* In2BiO5 (space group C2/c), (100) surface, 10.3 Å film: PBEsol+D3(BJ) (remark: doubtful: the cell's symmetry or starting geometry may have kept it from a lower structure) DOS near E_F (about ±0.2 eV) 0.349 states/eV per atom
* Ni₂Pt₇Co₂Fe₃ (space group P4/mmm): DFT-LDA DOS near E_F (about ±0.4 eV) 1.229 states/eV per atom, spin polarization around the Fermi energy -23.88 %, maximum atom-resolved spin moment 2.722 μ_B
* Ga₄Ni₃PdLa₂ (space group P4̄m2), neutral antisite Ni on the La sublattice (Ni_La), cell size N_atoms = 30: DFT (r2SCAN) mean outward relaxation of the nearest neighbours around the defect -0.044 angstrom, max. displacement of host atoms 0.160 angstrom
* Zr₂S₃Se (space group C2/m), sheet, layer count 1: HSE06+D3 electron affinity 5.04 eV
* Mn₂SrC₂ (space group I4/mmm), (100) face, t_film = 7.1 Å: DFT (PBEsol) theoretical band gap E_g 0.00 eV
* Cu₃Pt₆W₂Mo (space group Cmmm): PET-OMat-S (machine-learned potential) E_form -0.26 eV per atom
* SrPdAs (space group P63/mmc), (11-20) surface, 4.2 Å film: HISS (remark: doubtful) theoretical direct band gap 0.270 eV
* Mg2HgS3 (space group Fdd2), (010) surface, 12.1 Å film: HSE12 theoretical direct band gap 3.415 eV
* Fr₃TeSe (space group P3): hybrid DFT (HSE06) theoretical widest gap in the density of states around E_F 1.815 eV, theoretical gap between the highest occupied and lowest unoccupied levels 1.815 eV
* Ge₃Bi₂S₆ (space group R3m), neutral missing S atom (V_S) (site 1 of 6), relative to the pure elements, supercell of 33 atoms: r2SCAN+SOC (remark: doubtful: it includes the strain energy of another functional's geometry) formation energy E_f 1.29 eV
* Zn₃Pd₄Mn (space group Pmmm): DFT (r2SCAN) DOS near E_F (about ±0.4 eV) 0.251 states/eV per atom, spin polarization around the Fermi energy -15.65 %, Voigt–Reuss–Hill shear modulus 58.06 GPa, aggregate Young's modulus Y (VRH) 154.8 GPa, maximum atom-resolved spin moment 4.263 μ_B, Poisson's ratio (Hill) 0.333
* Al₂GaPSb₂ (space group Cm), (010) face, t_film = 8.4 Å: DFT-LDA (remark: doubtful: it includes the strain energy of another functional's geometry) surface energy per unit area 0.76 J/m2
* Al₂In₂PAs₃ (space group P3m1), neutral antisite As on the In sublattice (As_In) (site 2 of 2), cell size N_atoms = 32: evGW0@r2SCAN theoretical widest gap in the density of states around E_F 0.634 eV, theoretical gap between the highest occupied and lowest unoccupied levels 0.634 eV
* CaIrCoSi2 (space group I-4m2), (100) surface, 4.0 Å film: optB88-vdW (remark: doubtful: it includes the strain energy of another functional's geometry) surface energy per unit area 2.00 J/m2
* CuAu₄ (space group I4/mmm), (101) face, t_film = 11.3 Å: SOGGA (remark: doubtful: it includes the strain energy of another functional's geometry) surface energy per unit area 1.46 J/m2; vs experiment: Cu0.2Au0.8 (alloy): mean surface energy = 1.14 J/m² (1123 K)
* zinc peroxide (space group Pa3̄), Cu atom occupying a Zn lattice site (Cu_Zn), 1 of 16 replaced: DFT (PBEsol) net spin magnetization integrated over the cell 1 μ_B, maximum atom-resolved spin moment 0.527 μ_B
* NaRb₅O₂Te (space group P4/mmm), As atom occupying a Te lattice site (As_Te), 1 of 4 replaced: AM05 (remark: doubtful: it includes the strain energy of another functional's geometry) substitution energy E_sub 2.81 eV
* Fe4Pt4Ni5 (space group P-1), Co substituting for Ni (next to 4 Fe and 8 Ni), 1 in 10: vdW-DF2 DOS near E_F (about ±0.4 eV) 0.989 states/eV per atom, spin polarization around the Fermi energy -41.66 %, net spin magnetization integrated over the cell 31.87 μ_B, maximum atom-resolved spin moment 2.758 μ_B
* AlZnCuNi (space group P4mm): BLYP DOS near E_F (about ±0.4 eV) 0.336 states/eV per atom
* ZnAg₂Br₄ (space group P4̄2m): PET-OMat-S+D3(BJ) (machine-learned potential) elastic stiffness coefficient c44 7.16 GPa, largest normal-mode wavenumber at the simulation cell's Brillouin-zone center 206.8 cm^-1, Poisson's ratio (Hill) 0.399, polycrystalline P-wave velocity 2.201 km s⁻¹, transverse acoustic velocity v_T in polycrystalline form 0.903 km s⁻¹, Debye temperature from elastic wave velocities 98.88 K
* InAlGa₂P₃As (space group Cm): DFT (PBEsol) transverse acoustic velocity v_T in polycrystalline form 3.159 km s⁻¹, Debye temperature from elastic wave velocities 373.1 K
* cubic zirconium vanadate (space group Pa3̄): vdW-DF3-opt2 theoretical widest gap in the density of states around E_F 2.553 eV, theoretical gap between the highest occupied and lowest unoccupied levels 2.553 eV; vs experiment: optical gap = 2.05 eV (ceramic, 298 K, UV-vis absorption)
* Ca₂RbCsAs₂ (space group P4mm): DFT (r2SCAN) strong optical absorption onset E_onset at 10 μm⁻¹ 2.529 eV, spectral reflectance at 589 nm 24.31 %, optical constant n at 589 nm 2.945, extinction coefficient k at 589 nm 0.035, optical constant n at 193 nm 1.087, extinction coefficient k at 193 nm 1.008
* PdRhTi₄ (space group P4/mmm), (101) face, t_film = 11.6 Å: DFT-LDA (remark: doubtful: it includes the strain energy of another functional's geometry) surface energy per unit area 2.62 J/m2